r2SCAN meta-GGA gives rock-salt GeS [Fm-3m] a ρ_calc of 4.43 g/cm^3, an energy above the lowest-energy combination of other phases of 163 meV per atom and an E_coh of 3.56 eV per atom. Measurements on GeS (Pnma) find a cohesive energy of 715 kJ/mol (heats of formation). Measurements on GeS (amorphous) find a density of 3.31 g/cm³.
r²SCAN+rVV10 gives GaAcO [No. 166] a volume per atom of 21.7 Å³/atom.